Computed values

Compound  System  Functional  Remark  Solute segregation energy to the energetically preferred site from a substitutional site in bulk MoSi2 (negative if bound) [eV]
substitutional P on Mo sites at the (114)[1-10] symmetric tilt grain boundary of C11b-MoSi2  Γ = 1/0.81 atoms/nm²  PBEsol  not checked against measurements; the solute relaxes over 1 Å off that site  -2.58